| Formula | Case | Functional | Remark | Result |
|---|---|---|---|---|
| Si dangling bond (three O back bonds) near the SiO2/Si(001) interface (model 4) | 3.3 Å into the a-SiO2 from interface 1 | TASK | one site in one model; one charge is only metastable; the same calculation in HSE06 missed its lab check | 0/-1 CTL with respect to the VBM of Si 2.04 eV |
| interstitial H near the interfaces of the HfO2/SiO2 stack on Si(110) | 2.7 Å into the amorphous SiO2 from interface 3, the second interface of SiO2 with HfO2, bonded to 1 O at charge +1, bonded to 2 Hf at charge -1 | HISS | one site in one model; one charge is only metastable; its depth differs with its charge; the same calculation in HSE06 missed its lab check | +1/0 CTL with respect to the VBM of Si 3.70 eV; 0/-1 CTL with respect to the VBM of Si -1.37 eV |